Computed values

| Crystal | Theory | Remark | Result |
|---|---|---|---|
| Ta-terminated TaN(10−12) (tungsten carbide structure)/Bi(0001) interface | r2SCAN+rVV10 | - | work of separation 2.18 J/m²; work of adhesion (at most twice the metal's surface energy) 0.622 J/m²; contact angle 0 degrees; spacing 1.92 Å |
| monoclinic LaNbO4(110) with a cubic NiSi2(111) overlayer | r2SCAN+rVV10 | this method failed a lab check: work of separation | work of separation 0.876 J/m² |
| hexagonal MoTe2(0001) with a cubic NaCl(110) overlayer | r2SCAN+rVV10 | - | work of separation 0.244 J/m²; shortest distance across 3.39 Å; interface dipole 0.196 eV |
| orthorhombic YF3(010) with an orthorhombic Cs2P3(111) overlayer | r2SCAN+rVV10 | - | work of separation 0.259 J/m²; shortest distance across 3.00 Å; interface dipole -0.637 eV |
| cubic NiAl(110) with a cubic CoAl(110) overlayer | r2SCAN+rVV10 | - | work of separation 4.61 J/m²; shortest distance across 2.44 Å; contact potential 0.0555 eV |
| Pm-3m KHgF3(100) on Aea2 Si2CN4(100) | r2SCAN+rVV10 | - | work of separation 1.98 J/m²; shortest distance across 1.60 Å; interface dipole -0.175 eV |
| CaO(110) (rock salt structure)/Mo(110) interface | r2SCAN+rVV10 | this method failed a lab check: a work of adhesion's change between two substrates | work of separation 1.61 J/m²; work of adhesion (at most twice the metal's surface energy) 1.61 J/m²; contact angle 121 degrees |
| cubic Ge(111) with a hexagonal MoS2(0001) overlayer | r2SCAN+rVV10 | - | work of separation 0.445 J/m²; shortest distance across 2.81 Å; interface dipole 0.191 eV |
| I41/amd Sn(110) on Cmcm NbB(010), fit 3 | r2SCAN+rVV10 | - | work of separation 3.34 J/m²; shortest distance across 2.81 Å; contact potential 0.433 eV |
| NbN(001) (rock salt structure)/Os(0001) interface | r2SCAN+rVV10 | - | work of separation 3.54 J/m²; work of adhesion (at most twice the metal's surface energy) 3.54 J/m²; contact angle 91.6 degrees; spacing 2.27 Å |
| cubic CaF2(110) with a tetragonal HgCdTe2(100) [zincblende (110)] overlayer | r2SCAN+rVV10 | - | work of separation 0.245 J/m²; shortest distance across 2.20 Å; interface dipole 1.33 eV |
| cubic La2O3(110) with a cubic NbFeSb(110) overlayer | r2SCAN+rVV10 | - | work of separation 1.80 J/m²; shortest distance across 1.99 Å; interface dipole 2.93 eV |